Computed values

Within HISS, Al on Hf's site near the interface of monoclinic HfO2(001) on amorphous SiO2 (site bonded to 7 O atoms, 0.6 Å on the monoclinic HfO2 side of interface 2) (remark: one site in one model; shallow levels aren't counted) is found to have a thermodynamically stable charge state at EF = E_VBM of monoclinic HfO2 of 1 e and a stable charge with the Fermi level at the CBM of monoclinic HfO2 of -1 e.